Simulation summary

With band alignment in G0W0 (on r²SCAN's bands), we obtain for the (001) facet of Ga3AgP2Te2 (P-4m2, tetragonal) an IP (G0W0) of 4.72 eV and a G0W0 electron affinity of the most stable surface of 3.56 eV.
With r²SCAN+rVV10, we obtain for a neutral O-site vacancy in Pb2Rb2O3 (I213, cubic) a net moment change per monovacancy (ΔM_vac) of 0.00 Bohr magnetons.
Calculations on Ta2O9Te2 (P21/c, monoclinic) with hybrid DFT (HSE06) yield a heat of formation of -2.0 eV/atom.
With hybrid DFT (HSE06), we obtain for Li3Mg5GeSb3 (R3m) a computed bandgap of 1.2 eV.
Calculations on Pd incorporated on the Cu sublattice in wurtz-stannite HgCu2SiS4 with r²SCAN, against HSE06's band edges yield an acceptor level position above Ev of 1.06 eV, a trap depth of the deepest defect level, relative to the nearest band edge of 0.57 eV, a defect emission peak energy of 0.90 eV and a classical carrier capture barrier ΔEb of 1.21 eV.
With r²SCANh, we obtain for In2GeSe (I-42d) an average volume per atom of 29 Å3/atom.
With DFT (r2SCAN), we obtain for the (107) facet of Mo4Ta3Ti2 (I4/mmm, tetragonal) an E_surf of 2.6 J m⁻².
Calculations on the (0001) facet of ordered HfAs0.5P0.5 (P63/mmc, hexagonal) with DFT (r2SCAN) (remark: on (0001), with the saddle 0.49 eV below the gas) yield a r2SCAN activation energy for NH3 dissociation from the gas phase of 0.00 eV.